First-principles data

Q: What does TASK give for SnGeSi2O8 [Cmm2]?
A: The calculated bandgap energy is 4.21 eV.

Task: estimate the HSE03 result for Cd2SnSSe2 [P3m1].
Answer: calculated bandgap energy 1.34 eV